Computed values

monoclinic KLiThTe3 (P21/m)
functional: r²SCAN+rVV10
formation energy from the elements: -1.37 eV/atom

tetragonal Sc2WFe5B2 (P4/mbm)
functional: r²SCAN
formation energy from the elements: -0.13 eV/atom

orthorhombic Sc3IrAg (Cmcm)
functional: r²SCAN
formation energy from the elements: -0.55 eV/atom

monoclinic NH4NaMnP2O7·3H2O (Cc)
functional: r²SCAN+U
formation energy from the elements: -1.59 eV/atom

triclinic C10H8O3 (P-1)
functional: r²SCAN+rVV10
formation energy from the elements: -0.25 eV/atom

tetragonal ZrCu2 (I4/mmm)
functional: r²SCAN
formation energy from the elements: -0.11 eV/atom

triclinic MoO(SO4) (P-1)
functional: r²SCAN+U
formation energy from the elements: -1.72 eV/atom

BaAuGe3 (I4mm)
functional: r²SCAN
formation energy from the elements: -0.47 eV/atom

monoclinic Ca2Au2Zn3 (C2/m)
functional: r²SCAN
formation energy from the elements: -0.54 eV/atom

triclinic C12H32CuLi2O18 (P1)
functional: r²SCAN+rVV10
formation energy from the elements: -0.76 eV/atom

rhombohedral Hf2Au2Zn15 (R-3m)
functional: r²SCAN
formation energy from the elements: -0.17 eV/atom

tetragonal La2AuO4 (I4/mmm)
functional: r²SCAN
formation energy from the elements: -2.69 eV/atom

ThTa4O12 (I4/mmm)
functional: r²SCAN
formation energy from the elements: -3.24 eV/atom

monoclinic KMnThSe4 (P21/m)
functional: r²SCAN+rVV10
formation energy from the elements: -1.45 eV/atom

monoclinic CaWN3 (C2/m)
functional: r²SCAN
formation energy from the elements: -0.80 eV/atom

monoclinic Cs2TlBaBr6 (P21/c)
functional: r²SCAN+rVV10
formation energy from the elements: -1.74 eV/atom

cubic RhIrZnIn (F-43m)
functional: r²SCAN
formation energy from the elements: -0.34 eV/atom

Y2ZnSe (R-3m)
functional: r²SCAN
formation energy from the elements: -1.17 eV/atom

Y2CuAg (Fm-3m)
functional: r²SCAN
formation energy from the elements: -0.25 eV/atom

C10H16N2O4 (P21/c)
functional: r²SCAN+rVV10
formation energy from the elements: -0.36 eV/atom

FeCo4Ni4 (I4/mmm)
functional: r²SCAN
formation energy from the elements: -0.02 eV/atom

Y2Pt4Al3Si (P-4m2)
functional: r²SCAN
formation energy from the elements: -1.20 eV/atom

rhombohedral Sr2AuP (R-3m)
functional: r²SCAN+rVV10
formation energy from the elements: -1.00 eV/atom

orthorhombic Sr6Ca5Mg (Immm)
functional: r²SCAN
formation energy from the elements: 0.03 eV/atom